A Mg atom (bonded to 5 C, and to 2 Ni and Si of the surface) of adsorbed MgCp2 (with a ligand detached from its metal) on pristine NiSi(010) in the Pnma setting with b as the smallest lattice parameter (surface coverage 0.89 nm⁻²) was studied in r²SCAN+rVV10 (remark: the thin slab distorts; the surface is metastable, as it has a lower form; partly dissociated, with a bond stretched by over 18%; at best metastable, as a reacted form is lower), where its minimum bond distance r_min(Mg–C) equals 2.35 Å, its longest Mg-C bond distance equals 2.39 Å, its distance from Mg to the nearest surface Ni atom equals 2.65 Å, its longest Mg–Ni bond length to the surface equals 2.85 Å, its bond length between adsorbate Mg and surface Si equals 2.88 Å and its z coordinate relative to the highest non-hydrogen atom of the slab without adsorbate equals 2.3 Å.